First-principles data

Calculations on the (101) surface plane of Nb2Ni [I4/mcm] (d_slab = 11.4 Å) with LDA yield an electronic DOS in a window of about ±0.2 eV centered on the Fermi energy of 1.196 states/eV per atom.
With HSE06, we obtain for a neutral Mg antisite on the Pt site (Mg_Pt) in MgPtAs [F-43m] (48-site supercell, all Δμ = 0 relative to the elemental phases) (remark: doubtful: it includes the strain energy of another functional's geometry) an E_f of 1.24 eV.
Calculations on Hf replacing Nb (Hf_Nb) in NbVO5 [Pmn21] (x_Hf = 25%) with r2SCAN+rVV10 (remark: doubtful) yield a computed largest energy gap near the Fermi level of 1.071 eV.
Calculations on the (010) surface plane of Tl4InI5 [Immm] (d_slab = 3.4 Å) with r2SCAN yield an ionization potential (IP) of 5.30 eV.
Calculations on MgCdSe2 [P3m1] with LDA yield a computed largest energy gap near the Fermi level of 0.935 eV and a computed gap between the highest occupied and lowest unoccupied levels of 0.935 eV.
Calculations on the (100) surface plane of CsAlCl4 [Pnma] (d_slab = 17.5 Å) with HSE06 yield a computed electronic band gap of 6.62 eV.
Calculations on a slab model of the (11-20) surface of LaTaSi3 (thickness t ≈ 9 Å (ordered-cell indices)) with HISS yield a computed electronic band gap of 0.00 eV.
Calculations on SrPbHf2O6 [Cm] with SCAN (remark: doubtful: it includes the strain energy of another functional's geometry) yield an E_form of -3.17 eV atom⁻¹.
With r2SCAN, we obtain for the (100) surface plane of Ba2InO3F [P4/nmm] (d_slab = 4.2 Å) a surface energy γ of 0.75 J/m^2.
With HSE06, we obtain for a neutral Al-on-Hf antisite in Hf2AlN MAX phase [P63/mmc] (32-atom cell) an electronic DOS in a window of about ±0.4 eV centered on the Fermi energy of 0.270 states/eV per atom.
With MS-PBEl, we obtain for the (110) surface plane of Mn2Au3Al [P4mm] (d_slab = 9.5 Å) a magnetic moment of 1.46 Bohr magnetons per atom.
Calculations on a neutral Cu-on-Co antisite in Co3Cu3S8 [R-3m] (28-atom cell, from the pure elements) with r2SCAN yield an E_f of 1.62 eV.
Calculations on a neutral Nb-on-Au antisite in Nb2RhAu2 [Immm] (35-atom cell, from the pure elements) with LDA (remark: doubtful: it includes the strain energy of another functional's geometry) yield an E_f of 0.53 eV.
With r2SCAN, we obtain for Zn replacing Al (Zn_Al) (site 2 of 5) in RuPtNi3Al5 [P4mm] (1 of 20 replaced) a substitution energy of 0.83 eV.
Calculations on Tl2LiAgIBrCl2 [Pmm2] with B3PW91 yield an average volume per atom of 31.3 Å^3/atom.
Calculations on Ta2Nb5MoAsP7 [Cm] (middle pair) with optB86b-vdW (remark: doubtful: it includes the strain energy of another functional's geometry) yield an energy of the pair relative to the two isolated defects of 0.005 eV.